First-principles data

* ML WSSe (Se side down)/Pd(110) interface: r²SCAN+rVV10 with HSE06 band edges (remark: this method failed a lab check: a barrier's change between two contacts, against spectra) electron barrier 1.23 eV, hole barrier 0.696 eV
* monolayer GaSe on TiN(110): r²SCAN+rVV10 with HSE06 band edges (remark: the sheet didn't stay whole; this method failed a lab check: a barrier's change between two contacts, against spectra) electron barrier 0.893 eV, hole barrier 2.10 eV
* Cu3Au-type VIr3(100) contact to loellingite FeAs2(101): r²SCAN+rVV10 with HSE06 band edges (remark: this method failed a lab check: a barrier's change between two metals on one substrate) electron barrier 0.578 eV, hole barrier 0.745 eV
* ML HfSe2/Ti2CCl2 interface: r²SCAN+rVV10 with HSE06 band edges (remark: this method failed a lab check: a barrier's change between two contacts, against spectra) electron barrier 0.245 eV, hole barrier 0.891 eV
* monolayer MoSSe (Se side down) on Pd(111): r²SCAN+rVV10 with HSE06 band edges (remark: this method failed a lab check: a barrier's change between two contacts, against spectra) electron barrier 1.14 eV, hole barrier 0.806 eV
* Rh on an AlGaSb2(110) substrate: r²SCAN with HSE06 band edges (remark: this method failed a lab check: a barrier's change between two contacts on one III–V crystal; this method failed a lab check: a barrier's change between two nitrides or other such compounds on Si or Ge) electron barrier 0.465 eV, hole barrier 0.383 eV
* body-centered cubic Ta(110) contact to tetragonal CsN3(112): r²SCAN+rVV10 with HSE06 band edges (remark: this method failed a lab check: a barrier's change between two metals on one substrate) electron barrier 1.64 eV, hole barrier 3.76 eV
* Lu on CdS(0001): r²SCAN with HSE06 band edges (remark: this method failed a lab check: a barrier's change between two contacts on one III–V crystal; this method failed a lab check: a barrier's change between two nitrides or other such compounds on Si or Ge) electron barrier 0.0679 eV, hole barrier 2.10 eV
* Fm-3m Cu(111) on P213 RuSi(110): r²SCAN+rVV10 with HSE06 band edges (remark: this method failed a lab check: a barrier's change between two metals on one substrate) electron barrier 0.451 eV, hole barrier 0.246 eV
* P63/mmc Hf2S(0001) on P4/nmm CaHI(001): r²SCAN+rVV10 with HSE06 band edges (remark: this method failed a lab check: a barrier's change between two metals on one substrate) electron barrier 0.735 eV, hole barrier 3.18 eV
* rutile-type IrO2(101) contact to rhombohedral GeTe(11-20): r²SCAN+rVV10 with HSE06 band edges (remark: this method failed a lab check: a barrier's change between two metals on one substrate) electron barrier 0.406 eV
* body-centered cubic Ta(110) contact to rhombohedral RbLaO2(10-14): r²SCAN+rVV10 with HSE06 band edges (remark: this method failed a lab check: a barrier's change between two metals on one substrate) electron barrier 0.980 eV, hole barrier 3.77 eV
* ML WSi2N4/CoSi2(111) interface: r²SCAN+rVV10 with HSE06 band edges (remark: this method failed a lab check: a barrier's change between two contacts, against spectra) electron barrier 1.88 eV, hole barrier 0.815 eV
* Im-3m Mo(100) on Cmcm BaZnOS(010): r²SCAN+rVV10 with HSE06 band edges (remark: this method failed a lab check: a barrier's change between two metals on one substrate) electron barrier 0.552 eV, hole barrier 2.83 eV
* Cd on SiGe(110): r²SCAN with HSE06 band edges electron barrier 0.859 eV, hole barrier 0.175 eV
* body-centered cubic W(111) contact to trigonal CaMg2Sb2(0001): r²SCAN+rVV10 with HSE06 band edges (remark: this method failed a lab check: a barrier's change between two metals on one substrate) electron barrier 0.232 eV, hole barrier 0.942 eV